We ran transition-state theory on rev-vdW-DF2//r2SCAN+rVV10 on the reaction F* + BF2* → BF3 (ligand's removal by a reducing agent's fragment; following BF3 → BF2* + F*; the grafted B is bonded to three Ta of the surface) on clean Ta(110) (surface cell area 1.23 nm²) (remark: not checked against measurements; the products lie above the transition state) and found that its log10 k (k in s⁻¹) at 100 °C is 3.1, its log10 k (k in s⁻¹) at 200 °C is 5.0, its log10 k (k in s⁻¹) at 300 °C is 6.2 and its log10 k (k in s⁻¹) at 400 °C is 7.1.

We ran harmonic transition-state theory on RPBE//rev-vdW-DF2 on the reaction Mo((CH3)3CNH)((CH3)3CN)N* → Mo((CH3)3CN)N* + (CH3)3CNH* on Mo/N-terminated β-Mo2N(001) and found that its decadic logarithm of the forward rate coefficient in s⁻¹ at 200 °C is 0.6, its decadic logarithm of the forward rate coefficient in s⁻¹ at 300 °C is 2.7 and its decadic logarithm of the forward rate coefficient in s⁻¹ at 400 °C is 4.2.

When Mn_i in B4C (tetraboron carbide) (Cm) is calculated with DD-RSH-CAM (remark: a lower state may be missing; this method missed its lab check), the highest stable defect charge state is 2 e.

When the CHC(O)CCHO* + O* → CC(O)CCHO* + OH* step on the (100) surface of Ir is calculated with r2SCAN+rVV10//rev-vdW-DF2 (remark: the same calculation in rev-vdW-DF2 missed its lab check; a lower minimum lies just before the saddle), the ΔE‡ from the separately adsorbed reactants is 0.76 eV.